Computed values

Compound, Case, Theory, Remark, Result
"thermal ALD of TiSi2 on Si/Ti-terminated C54-TiSi2(131) (axes a < b < c) from TiCpCl3, then SiH4", "doses: 10 Pa for 2 s then 100 Pa for 10 s, with 5 s purges", a mean-field microkinetic model on optB88-vdW//rev-vdW-DF2 (worse than guessing on published processes), "this model missed its lab check; the model has no sink for the precursor's carbon, so any that stays limits growth; saturation is unsure, as dense layers rebuild the surface; no growth of TiSi2, with solid SiC favoured; that may be false, as this functional puts deposition too far uphill", net Si loading per cycle at T = 100 °C 0.00 atoms/nm²; net Ti loading per cycle at T = 100 °C 0.00 atoms/nm²; net Si loading per cycle at T = 200 °C 0.00 atoms/nm²; net Ti loading per cycle at T = 200 °C 0.00 atoms/nm²; net Si loading per cycle at T = 300 °C 0.00 atoms/nm²; net Ti loading per cycle at T = 300 °C 0.00 atoms/nm²
"thermal atomic layer deposition of Ti5Si3 on the Si/Ti-terminated Ti5Si3(0001) surface using sequential Ti(N(CH3)2)4, SiH4 and H2 pulses", "doses: 10 Pa for 2 s then 100 Pa for 10 s then 100 Pa for 10 s, with 5 s purges", a mean-field microkinetic model on r2SCAN+rVV10//rev-vdW-DF2 (worse than guessing on published processes), "this model missed its lab check; the model has no sink for the precursor's carbon, so any that stays limits growth; no growth of Ti5Si3, with solid SiC favoured; that may be false, as this functional puts deposition too far uphill", net Si loading per cycle at T = 400 °C 0.00 atoms/nm²; net Ti loading per cycle at T = 400 °C 0.00 atoms/nm²